{"formula": "Ba3Se2Po", "sg": "P-3m1", "case": "(11-20) surface, 9.5 Å film", "xc": "HISS+SOC", "E_vac − E_CBM [eV]": 1.89}